{"formula": "alpha-aluminum(III) oxide", "case": "fluorine replacing oxygen complexed with zirconium replacing aluminum, defect charge of -2", "xc": "r2SCAN meta-GGA", "remark": "such values missed their lab check, which had only other elements", "ΔEB(Al 2p) w.r.t. perfect bulk (initial-state approx., 1 atom, 1.9 Å from defect center) [eV]": -1.12, "ΔEB(Al 2p) w.r.t. perfect bulk (initial-state approx., 1 atom, 2.2 Å from defect center) [eV]": -1.70, "ΔEB(Al 2p) w.r.t. perfect bulk (initial-state approx., 1 atom, 2.5 Å from defect center) [eV]": -1.42, "ΔEB(Al 2p) w.r.t. perfect bulk (initial-state approx., 1 atom, 2.7 Å from defect center) [eV]": -0.24}